Calculated properties

When MoSi2 (Pnma) is calculated with r2SCAN meta-GGA, the r.m.s. velocity on the Fermi surface is 4.06 10⁵ m/s, the plasma frequency along the a axis is 1.41 eV, the unscreened plasma frequency along b is 1.37 eV and the plasma frequency ω$_{p}$ along c is 1.66 eV.
We ran r²SCAN+rVV10 on a neutral N vacancy in CaInN (P63mc) and found that its vacancy-induced Δμ$_{tot}$ is 0.74 μ_B.
When triclinic Ag$_{2}$Te$_{4}$O$_{11}$ (P$\bar{1}$) is calculated with r²SCANh, the V/N is 13.1 A^3/atom.
When monoclinic NpB$_{6}$O$_{12}$ (C2/c) is calculated with HSE06 hybrid DFT, the calculated smallest direct gap is 3.68 eV and the calculated SOC-corrected band gap is 3.28 eV.
We ran r2SCAN meta-GGA on monoclinic AlZrF$_{7}$ (P2$_{1}$/c) and found that its calculated energy gap is 6.48 eV.
When rhombohedral RuPt (R$\bar{3}$m) is calculated with r2SCAN meta-GGA, the modulus of elasticity in shear is 105 GPa and the elastic modulus (E) is 281 GPa.
When monoclinic BaCu$_{2}$GeSe$_{2}$S$_{2}$ (C2) is calculated with r2SCAN meta-GGA, the total magnetic moment per atom is 0.00 Bohr magnetons per atom.
When the L12 HfAl$_{3}$(111) surface (Pm$\bar{3}$m) is calculated with DFT (PBEsol), the vacuum work function is 4.42 eV.